DFT results

| formula | symmetry | method | onset energy of fast electron-initiated impact ionization (G0W0) [eV] | calculated G₀W₀ QP energy gap taken as input to the ionization rates [eV] | hole energy at the onset of rapid impact ionization from G₀W₀ [eV] | hot-electron lifetime 15 eV above the conduction band edge (G0W0) [fs] | experiment |
|---|---|---|---|---|---|---|---|
| scandium indium telluride (ScInTe3) | Cmc21 | G0W0 from r2SCAN | 4.25 | 1.48 | 3.9 | 0.47 | - |
| magnesium aluminum selenide (MgAl2Se4) | R-3m | G0W0 from r2SCAN | 7.9 | 2.88 | 12.3 | 0.68 | - |
| Y2MoTe3O12 | Pnma | G0W0 from r2SCAN | 8.67 | 4.92 | 8.8 | 1.26 | - |
| As4O6 (tetraarsenic hexoxide) | Fd-3m | G0W0 from r2SCAN | 9.49 | 7.09 | 10.0 | 1.51 | band gap 4.0 eV (senarmontite type) |
| ZrNbO4F | Pmma | G0W0 from r2SCAN | 8.4 | 3.31 | 16.3 | 1.27 | - |